compound; symmetry; functional; result
Au8Mg2Sc; C2/m; DFT-r2SCAN; "nearest neighbours (Mg–Au) 2.79 Å; nearest neighbours (Au–Au) 2.85 Å; nearest neighbours (Sc–Au) 2.88 Å"
La3Si4Zn4; Immm; DFT-r2SCAN; "nearest neighbours (Si–Si) 2.38 Å; nearest neighbours (Zn–Si) 2.41 Å; nearest neighbours (La–Zn) 3.20 Å; nearest neighbours (La–Si) 3.24 Å"